Computed values

Compound; System; Method; Remark; Result
polar orthorhombic (Pca21) ZrO2 with Y on 3.12% of the cation sites and H on 1.56% of the anion sites; stress-free, one quasi-random Zr31YO63H cell; r2SCAN+rVV10; not checked against measurements; "K_VRH 209 GPa; Hill shear modulus, GH 107 GPa"
polar orthorhombic (Pca21) HfO2 with Al on 6.25% of the cation sites and Ta on 6.25% of the cation sites; (001) film at 0% biaxial strain, one quasi-random Hf28Al2Ta2O64 cell, uniform polarization reversal with the polar and spacer layers swapping roles; r2SCAN meta-GGA; "the same calculation in r2SCAN+rVV10 missed its lab check; real films switch at far lower fields"; "intrinsic coercive field from max. dE/dP along the path, forward switching 21.8 MV/cm; Ec,int from the path's maximum slope, backward direction 19.4 MV/cm"
amorphous indium gallium zinc oxide with an atomic ratio of In:Ga:Zn = 2:3:1; "O atom (bonded to 1 In and 2 Ga; to 2 In and 2 Ga without the defect; 2.35 Å from the defect) at an O vacancy (charge +2; the missing O was bonded to 1 In and 2 Ga; nearest metals In at 1.9 Å, Ga at 2.5 Å, Ga at 2.6 Å, Ga at 3.0 Å and Ga at 3.3 Å)"; r2SCAN meta-GGA; "such values missed their lab check; a learned potential made the glass"; "oxygen-17 quadrupolar coupling C_Q 5.08 MHz; electric-field-gradient (EFG) asymmetry η 0.34"
Si(111):H with one H on every top-layer Si atom, plus 3.5 adsorbed H per nm²; 1.15 nm² supercell; r2SCAN+rVV10; a rebuilt layer, which a real surface needn't reach; "average Bader charge, before surface modification, on surface Si atoms that receive 1 added H -0.01 e; average Bader charge on surface Si atoms with 1 added H, after surface modification 0.69 e"